[transition-state theory on r²SCAN+rVV10] (101) surface of α-cristobalite SiO2 with 4.9 Q³ silanols per nm², reaction O-SiI3* + NH3 → O-SiI2(NH2)* + HI (co-reactant's ligand exchange; following O-H* + SiI4 → O-SiI3* + HI; the grafted Si is bonded to one O of the surface), 1.63 nm² cell (remark: this method missed its lab check on barriers): log10 of the rate of crossing the barrier in s⁻¹ (from the gas at 1 Torr, per free site, 100 °C) = 2.9, log10 of the rate of crossing the barrier in s⁻¹ (from the gas at 1 Torr, per free site, 200 °C) = 2.9, log10 of the rate of crossing the barrier in s⁻¹ (from the gas at 1 Torr, per free site, 300 °C) = 3.0, log10 of the rate of crossing the barrier in s⁻¹ (from the gas at 1 Torr, per free site, 400 °C) = 3.0, log10 of the rate constant of crossing the barrier in s⁻¹ (from the adsorbed state, 100 °C) = 5.7, log10 of the rate constant of crossing the barrier in s⁻¹ (from the adsorbed state, 200 °C) = 7.6